Crystal	Space group	System	Method	Remark	Result
Ag2ZnSnS4	I-42m	+1.5% biaxial strain in the (001) plane	r²SCAN	-	E_strained − E_unstrained 1.851 meV per atom; ⟨σ∥⟩ (tension positive) 0.854 GPa
hexagonal LaInO3 (lanthanum indate)	P63/mmc	+2.4% biaxial strain in the (0001) plane	GGA-PBEsol	-	E_strained − E_unstrained 9.417 meV per atom; ⟨σ∥⟩ (tension positive) 4.044 GPa
rhombohedral scandium zinc tin oxide Sc2ZnSnO6	R3	+2% uniaxial strain along [0001], other dimensions held	rigid-ion Morse (force field)	-	E_strained − E_unstrained 3.723 meV per atom; longitudinal stress in uniaxial tension (+) or compression (−) 5.082 GPa
M'-YTaO4	P2/c	-1% biaxial strain in the (100) plane	GGA-PBEsol	-	E_strained − E_unstrained 2.138 meV per atom; ⟨σ∥⟩ (tension positive) -2.874 GPa
tetragonal Cu2ZnSnS4 (CZTS)	I-4	-1.2% biaxial strain in the (001) plane	BEEF-vdW	-	E_strained − E_unstrained 1.535 meV per atom; ⟨σ∥⟩ (tension positive) -0.929 GPa
Cd2HfO4	C2/m	+2.25% biaxial strain in the (001) plane	DFT-LDA	-	E_strained − E_unstrained 5.430 meV per atom; ⟨σ∥⟩ (tension positive) 3.144 GPa
RhPdCuAl	F-43m	+1% biaxial strain in the (111) plane	PET-OMAD-S (machine-learned potential)	-	E_strained − E_unstrained 2.805 meV per atom; ⟨σ∥⟩ (tension positive) 3.404 GPa
orthorhombic Mo-Pt compound MoPt2	Immm	-1.5% uniaxial strain along [100], other dimensions held	PET-OMat-S (machine-learned potential)	-	E_strained − E_unstrained 4.820 meV per atom; longitudinal stress in uniaxial tension (+) or compression (−) -6.837 GPa
tetragonal rubidium indium iodide RbIn4I5	I4/m	+1.5% biaxial strain in the (001) plane	PET-OMAD-S (machine-learned potential)	-	E_strained − E_unstrained 2.413 meV per atom; ⟨σ∥⟩ (tension positive) 0.604 GPa
monoclinic Ge3Si6C	Cm	+3% uniaxial strain along [001]	GGA-PBEsol	-	E_strained − E_unstrained 9.761 meV per atom; longitudinal stress in uniaxial tension (+) or compression (−) 5.551 GPa
rhombohedral Sn2Ge3SiN8	R3m	+1.5% uniaxial strain along [0001], other dimensions held	GGA-PBEsol	-	E_strained − E_unstrained 3.214 meV per atom; longitudinal stress in uniaxial tension (+) or compression (−) 6.208 GPa
InGaN2	P3m1	-2% uniaxial strain along [0001]	GFN1-xTB (tight binding)	-	E_strained − E_unstrained 2.603 meV per atom; longitudinal stress in uniaxial tension (+) or compression (−) -2.722 GPa
Ga3PAs2	P3m1	+1.5% uniaxial strain along [0001]	GGA-PBEsol	-	E_strained − E_unstrained 1.913 meV per atom; longitudinal stress in uniaxial tension (+) or compression (−) 2.079 GPa
tetragonal Ba-Ca-Cd compound BaCa4Cd	P4/mmm	+3% biaxial strain in the (001) plane	AM05	doubtful	E_strained − E_unstrained 3.914 meV per atom
orthorhombic GaInS2Se	Cmc21	-1.5% uniaxial strain along [010]	SevenNet-0+D3(BJ) (machine-learned potential)	-	E_strained − E_unstrained 0.495 meV per atom; longitudinal stress in uniaxial tension (+) or compression (−) -0.449 GPa
Ruddlesden–Popper Ti3Sr4O10	-	+1.6% biaxial strain in the (110) plane, other dimensions held	MACE-MPA-0 (machine-learned potential)	-	E_strained − E_unstrained 6.879 meV per atom; ⟨σ∥⟩ (tension positive) 5.072 GPa
wurtzite indium arsenide	P63mc	-4.5% biaxial strain in the (0001) plane	GFN1-xTB (tight binding)	-	E_strained − E_unstrained 30.56 meV per atom; ⟨σ∥⟩ (tension positive) -3.895 GPa
wurtzite magnesium telluride	-	+0.75% biaxial strain in the (0001) plane	r²SCAN	-	E_strained − E_unstrained 0.785 meV per atom; ⟨σ∥⟩ (tension positive) 0.497 GPa
rhombohedral Zr-V-Al compound Zr2VAl3	R-3m	-1.2% uniaxial strain along [0001]	PET-OMat-S (machine-learned potential)	-	E_strained − E_unstrained 1.324 meV per atom; longitudinal stress in uniaxial tension (+) or compression (−) -1.911 GPa
zinc-blende ZnTe	-	+1.5% shear strain between [110] and [001]	PET-OMat-S+D3(BJ) (machine-learned potential)	-	E_strained − E_unstrained 0.567 meV per atom; shear stress σs 0.418 GPa
monoclinic barium bismuth oxide BaBi2O4	C2/m	+2.4% biaxial strain in the (100) plane	PET-OMAD-S+D3(BJ) (machine-learned potential)	-	E_strained − E_unstrained 5.398 meV per atom; ⟨σ∥⟩ (tension positive) 1.943 GPa
Sn4SiGe3	Cm	+1% uniaxial strain along [001]	GGA-PBEsol	-	E_strained − E_unstrained 0.673 meV per atom; longitudinal stress in uniaxial tension (+) or compression (−) 0.825 GPa
rhombohedral lithium scandium lead oxide LiScPb2O6	R3	+1.6% uniaxial strain along [11-20]	MACE-MPA-0 (machine-learned potential)	-	E_strained − E_unstrained 1.407 meV per atom; longitudinal stress in uniaxial tension (+) or compression (−) 2.167 GPa
cubic indium phosphide	F-43m	+3.6% shear strain between [110] and [001]	GGA-PBEsol	-	E_strained − E_unstrained 4.434 meV per atom; shear stress σs 1.554 GPa
tetragonal beryllium lithium vanadium oxide BeLiVO4	I-4	+2.25% biaxial strain in the (100) plane, other dimensions held	GGA-PBEsol	-	E_strained − E_unstrained 4.876 meV per atom; ⟨σ∥⟩ (tension positive) 3.026 GPa
tetragonal InGeGaTe3	I4mm	+2% biaxial strain in the (100) plane, other dimensions held	PET-OMat-S (machine-learned potential)	-	E_strained − E_unstrained 5.167 meV per atom; ⟨σ∥⟩ (tension positive) 1.371 GPa
monoclinic rubidium sodium magnesium oxide RbNaMgO2	C2/c	-1.5% biaxial strain in the (001) plane	TM	doubtful: the cell isn't fully relaxed	E_strained − E_unstrained 3.221 meV per atom; ⟨σ∥⟩ (tension positive) -1.576 GPa
CuSi2P3	Imm2	-3% biaxial strain in the (100) plane	mBEEF	-	E_strained − E_unstrained 23.27 meV per atom; ⟨σ∥⟩ (tension positive) -7.147 GPa
trigonal Hg5CdS4Te2	P3m1	+3% uniaxial strain along [11-20], other dimensions held	r²SCAN	-	E_strained − E_unstrained 5.277 meV per atom; longitudinal stress in uniaxial tension (+) or compression (−) 1.940 GPa
triclinic LaSeO3F	P-1	-4.5% uniaxial strain along [001], other dimensions held	SevenNet-0 (machine-learned potential)	-	E_strained − E_unstrained 18.36 meV per atom; longitudinal stress in uniaxial tension (+) or compression (−) -6.596 GPa
triclinic Ta-Nb-W-Mo compound TaNbW2Mo8	P-1	+2.4% biaxial strain in the (100) plane	GGA-PBEsol	doubtful	E_strained − E_unstrained 23.63 meV per atom
Mg3ZnO4	Cmmm	+2.4% biaxial strain in the (001) plane	r²SCAN	-	E_strained − E_unstrained 12.18 meV per atom; ⟨σ∥⟩ (tension positive) 8.652 GPa